Computed values

r²SCAN with spin–orbit coupling gives La2OSe2 [Ibam] a valence-band spin splitting Δ_v of 0.00 meV, a k-linear spin-splitting coefficient of the valence band of 0.00 eV Å, a magnitude of the conduction-band spin splitting of 0.00 meV and a k-linear conduction-band spin-splitting coefficient of 0.00 eV Å.